Q: What does PBEsol+DMFT give for Al5FeHf (space group P4/mmm) (P = 10 GPa)?
A: The calculated electronic band gap is 0.0 eV.

Q: What does PBEsol+SOC give for AuIn3Pt2Y3 (space group P-62m)?
A: The calculated electronic band gap is 0.0 eV.

Q: What does evGW0@PBEsol give for Sc4TeSe5 (space group C2)?
A: The calculated electronic band gap is 2.2 eV.

Q: What does HSE06 give for In3Al4AsBi6 (space group R3m) (+1.6% uniaxial strain along [0001])?
A: The calculated electronic band gap is 0.0 eV.

In the lab, Au2CeSi2 (I4/mmm) shows a band gap of 0 eV (a metal, no gap).
Q: What does PBEsol give for Au2CeSi2 (space group I4/mmm)?
A: The calculated electronic band gap is 0.0 eV.

Task: estimate the vdW-DF-cx result for AlAs2In3Sb2 (space group P-4m2) (ε_[100] = +2.4%, uniaxial).
Answer: calculated electronic band gap 0.0 eV

Task: estimate the r2SCAN+rVV10 result for CoCuIrTi (space group F-43m) (at the lattice parameters of TiIrCoAl).
Answer: calculated electronic band gap 0.0 eV

Q: What does HISS give for CoMoPt2 (space group Pmm2) (up-up-down-down magnetic structure)?
A: The calculated electronic band gap is 0.0 eV.